Simulation summary

Crystal & Symmetry & Functional & Result \\
\hline
Pb2ThSi2O8 & C2/m & r²SCAN+rVV10 & density 7.73 g cm⁻³; cohesive energy per atom 6.26 eV per atom \\
niobium indium telluride (Nb$_6$InTe) & Pm$\bar{3}$ & r²SCAN & density 8.97 g cm⁻³; ΔE vs. competing phases -11 meV/atom; cohesive energy per atom 5.59 eV per atom; density of states at the Fermi level 0.96 per eV per atom \\